According to ωB97M-V/C-PCM//B3LYP-D4, the aqueous cleavage of the Si-O bond of Si(OH)2F-OSiH3 (a cluster model of SiO2) by H3PO4 (3 further explicit waters, etchant at 1 mol/L, associative path) (remark: this method missed its lab check) has a free energy of the adduct intermediate relative to the isolated reactants at 25 °C of 22.9 kJ mol⁻¹.